Task: estimate the r2SCAN shifted to the HSE06 gap result for Ag2Si2O5 (space group Pbcn).
Answer: zero-frequency electronic refractive index 1.75, electronic contribution to the dielectric constant 3.05, 589 nm refractive index 1.78, Δn (long-wavelength limit) 0.053, birefringence (λ = 589 nm) 0.064 and V_d 30

Q: What does r2SCAN shifted to the HSE06 gap give for AgTaTeO6 (space group P-31c)?
A: The zero-frequency electronic refractive index is 2.03, the electronic contribution to the dielectric constant is 4.11, the 589 nm refractive index is 2.11, the Δn (long-wavelength limit) is 0.132, the birefringence (λ = 589 nm) is 0.165 and the lowest photon energy with direct absorption coefficient α_dir ≥ 1 μm⁻¹ is 2.51 eV.

Task: estimate the r2SCAN+rVV10 shifted to the HSE06 gap result for KPb2CeSe4 (space group P2/m).
Answer: zero-frequency electronic refractive index 2.74, electronic contribution to the dielectric constant 7.50, 589 nm refractive index 3.00, Δn (long-wavelength limit) 0.125, birefringence (λ = 589 nm) 0.174 and lowest photon energy with direct absorption coefficient α_dir ≥ 1 μm⁻¹ 2.49 eV

Q: What does r2SCAN shifted to the HSE06 gap give for Rb3Tl3ZnF8 (space group R-3m)?
A: The zero-frequency electronic refractive index is 1.65, the electronic contribution to the dielectric constant is 2.73, the 589 nm refractive index is 1.69, the Δn (long-wavelength limit) is 0.009, the birefringence (λ = 589 nm) is 0.015 and the V_d is 29.

Q: What does r2SCAN+rVV10 shifted to the HSE06 gap give for CdH10C8O12 (space group P-1)?
A: The zero-frequency electronic refractive index is 1.76, the electronic contribution to the dielectric constant is 3.11, the 589 nm refractive index is 1.82, the Δn (long-wavelength limit) is 0.445, the birefringence (λ = 589 nm) is 0.504 and the V_d is 19.

Q: What does r2SCAN shifted to the HSE06 gap give for CsAsO3 (space group P21/c)?
A: The zero-frequency electronic refractive index is 1.64, the electronic contribution to the dielectric constant is 2.69, the 589 nm refractive index is 1.66, the Δn (long-wavelength limit) is 0.031, the birefringence (λ = 589 nm) is 0.031 and the V_d is 50.

Task: estimate the r2SCAN shifted to the HSE06 gap result for Li6Si2O7 (hexalithium disilicate) (space group P-42_1m).
Answer: zero-frequency electronic refractive index 1.58, electronic contribution to the dielectric constant 2.49, 589 nm refractive index 1.59, Δn (long-wavelength limit) 0.003, birefringence (λ = 589 nm) 0.004 and V_d 72

Task: estimate the r2SCAN+U shifted to the HSE06 gap result for K2PbUBr8 (space group P2/m).
Answer: zero-frequency electronic refractive index 1.77, electronic contribution to the dielectric constant 3.15, 589 nm refractive index 1.82, Δn (long-wavelength limit) 0.095, birefringence (λ = 589 nm) 0.107 and lowest photon energy with direct absorption coefficient α_dir ≥ 1 μm⁻¹ 3.25 eV

Q: What does r2SCAN shifted to the HSE06 gap + SOC give for BiScSe3 (space group R3m)?
A: The zero-frequency electronic refractive index is 3.61, the electronic contribution to the dielectric constant is 13.0, the 589 nm refractive index is 4.08, the Δn (long-wavelength limit) is 0.249, the birefringence (λ = 589 nm) is 0.036 and the lowest photon energy with direct absorption coefficient α_dir ≥ 1 μm⁻¹ is 0.73 eV.

Task: estimate the r2SCAN+U shifted to the HSE06 gap result for YVO3 (space group C2/c).
Answer: zero-frequency electronic refractive index 2.14, electronic contribution to the dielectric constant 4.57, 589 nm refractive index 2.22, Δn (long-wavelength limit) 0.077, birefringence (λ = 589 nm) 0.100 and V_d 14

Q: What does r2SCAN shifted to the HSE06 gap give for SrYb(CN2)Br2 (space group Cm)?
A: The zero-frequency electronic refractive index is 1.88, the electronic contribution to the dielectric constant is 3.52, the 589 nm refractive index is 1.93, the Δn (long-wavelength limit) is 0.218, the birefringence (λ = 589 nm) is 0.236 and the V_d is 17.

Task: estimate the r2SCAN shifted to the HSE06 gap result for CaGdAl3O7 (space group P21).
Answer: zero-frequency electronic refractive index 1.73, electronic contribution to the dielectric constant 2.98, 589 nm refractive index 1.74, Δn (long-wavelength limit) 0.012, birefringence (λ = 589 nm) 0.014 and V_d 55